1. barium cobalt vanadate (space group No. 142): r²SCAN+U formation enthalpy -2.3 eV/atom
2. calcium ferrite-type CaAl2O4 (space group Pnma): DFT (r2SCAN) formation enthalpy -3.3 eV/atom; vs expt.: CaAl2O4 (P21/c): formation enthalpy = -560 kcal/mol (298 K)